Simulation summary

the reactant complex of the gas-phase ligand exchange MoO2Br2 + Ga(CH3)3 → MoO2(CH3)Br + Ga(CH3)2Br, singlet | PBE0-D3(BJ)//ωB97X-D3(BJ) (remark: not checked against measurements) | ΔH_298 with respect to the isolated reactants: -26.1 kJ/mol
antipolar orthorhombic (Pbca) Hf0.5Zr0.5O2 with Ba on 6.25% of the cation sites and compensating vacancies on 3.12% of the O sites, clamped to the polar phase's (001) plane at +2% biaxial strain, in its own lowest orientation, one quasi-random Hf15Zr15Ba2O62 cell | r²SCAN+rVV10 | cell volume per cation: 34.37 Å³ | mean biaxial stress (tension positive): 4.4 GPa